r2SCAN+D3(BJ) gives a sheet of 4H-SnSe2 (space group P63mc) (5 layers) a calculated E_gap of 0.61 eV. Experimentally, bulk SnSe2 (P-3m1) has a band gap of 1.02 eV.